Simulation summary

Compound	Symmetry	System	Theory	Remark	ω<sub>max</sub>(Γ) [cm-1]
As<sub>10</sub>Cu<sub>4</sub>Sn	R3m	-	DFT (PBEsol)	without LO-TO splitting	276
Ti2N	P-3m1	on the lattice of Hf2N	HSEsol	without LO-TO splitting	462
Lu<sub>3</sub>SSb<sub>2</sub>	P-3m1	-	DFT (PBEsol)	without LO-TO splitting	253
AuF<sub>6</sub>K	R-3m	-	DFT (PBEsol)	without LO-TO splitting	615
BaCaSe<sub>2</sub>	P6<sub>3</sub>/mmc	-	SG4	without LO-TO splitting	241
H<sub>3</sub>IO	R3m	with the lattice vectors of H<sub>3</sub>OBr	HSE06+D3	without LO-TO splitting	3044
Si<sub>2</sub>Ti<sub>2</sub>Zr	P4/mbm	-	DFT (PBEsol)	without LO-TO splitting	440
Al<sub>6</sub>Sn<sub>5</sub>	R-3c	-	MACE-MPA-0 (machine-learned potential)	without LO-TO splitting	262
trigonal Tl₂AgIrCl₆	No. 164	on the lattice of Cs2AgIrCl6	r2SCAN meta-GGA	without LO-TO splitting	309
Al<sub>3</sub>InP<sub>3</sub>Sb	Pmm2	(001) plane strained biaxially by +1.5%	DFT (PBEsol)	without LO-TO splitting	408
MnNiTaTi	F-43m	with the lattice vectors of TiTaMnIr	r2SCAN meta-GGA	without LO-TO splitting	244
C<sub>2</sub>GeN<sub>2</sub>S<sub>2</sub>	P-1	with the lattice vectors of SnC<sub>2</sub>N<sub>2</sub>S<sub>2</sub>	rVV10	without LO-TO splitting	2063